| Crystal | System | Theory | Remark | Most-stable-site segregation energy, bulk NiAl same-site reference, negative when bound [eV] |
|---|---|---|---|---|
| Ti substituting for Al at the Σ9 (221)[1-10] symmetric tilt grain boundary in CsCl-type NiAl | 1.35 solute atoms per nm² | RPBE | not checked against measurements; a lower structure may exist | -0.45 |